Computed values

| formula | space group | system | functional | shortest F-W distance [Å] | shortest F-C distance [Å] | distance of F from the nearest ideal W site (a vacated one) [Å] |
|---|---|---|---|---|---|---|
| W2C | P-31m | F trapped at a vacancy of W, F next to 3 W and 1 C | DFT (r2SCAN) | 2.08 | 2.34 | 1.33 |